Task: estimate the DFT-r2SCAN result for CaPt$_{2}$In$_{5}$ [Immm, no. 71].
Answer: density of states at the Fermi level with spin-orbit coupling 0.29 per eV per atom

Task: estimate the r2SCAN+rVV10 result for Cs$_{3}$Ge$_{2}$Br$_{7}$ [I4/mmm, no. 139].
Answer: zz component of the Ge electric-field-gradient tensor in its principal axis system -0.013 ×10²¹ V/m², germanium electric field gradient (EFG) asymmetry parameter 0.00, magnitude of C$_{Q}$(Ge) 0.061 MHz and highest nuclear quadrupole resonance frequency of germanium 0.010 MHz